Simulation summary

| Compound | Symmetry | Case | Theory | Result |
|---|---|---|---|---|
| Co1 Fe5 | P-3m1, No. 164 | (11-20) facet, film thickness 7.9 Å | DFT (PBEsol) | net spin moment 2.41 μ_B/atom |
| F5 Rb2 Ti1 | Immm, No. 71 | (100) facet, film thickness 10.0 Å | DFT (PBEsol) | ionisation energy 1.58 eV |